{"compound": "(112) slab of tetragonal MoSi2 with one Pd atom substituted at the Mo site 3.1 Å below its Si-terminated surface", "method": "rev-vdW-DF2", "height of Pd relative to the top atomic plane of the clean surface [Å]": -3.21, "displacement Δr of Pd from its nominal lattice site [Å]": 0.14, "d_min(Pd–Si) [Å]": 2.54, "partial charge on Pd from Bader analysis [e]": -0.68, "largest atomic displacement in the host lattice [Å]": 0.27}
{"compound": "one palladium atom incorporated on the scandium sublattice of Al3Sc at 2.6 Å below the Al/Sc-terminated (111) face", "method": "rev-vdW-DF2", "height of Pd relative to the top atomic plane of the clean surface [Å]": -2.82, "displacement Δr of Pd from its nominal lattice site [Å]": 0.40, "d_min(Pd–Al) [Å]": 2.61, "partial charge on Pd from Bader analysis [e]": -1.71, "largest atomic displacement in the host lattice [Å]": 0.17}